At the r²SCAN level, Ni5Pt7 (P-1) shows a product of resistivity and electron mean free path along the least favourable axis of 11.4 ×10⁻¹⁶ Ω m² and a transport spin polarisation of 34 %.
At the r²SCAN+rVV10 level, Ag3NpI2Br6 (C2/m) shows a minimum neptunium–bromine bond distance d_min of 2.77 Å and a minimum silver–iodine bond distance d_min of 2.80 Å.
According to r²SCAN, Hf6C (P-31m) has a minimum hafnium–carbon bond distance d_min of 2.26 Å.
According to r²SCAN, Zr3VFe8 (R3m) has a local magnetic moment on V of -2.42 μB.